Simulation summary

HCN adsorbed on Sc/Si-terminated ScSi(010) (axes c < a < b) by rev-vdW-DF2 -> shortest bond from adsorbate C to surface Sc 2.22 Å, shortest bond from adsorbate N to surface Sc 2.10 Å, C-H bond length within the adsorbate 1.11 Å, C-N bond length within the adsorbate 1.26 Å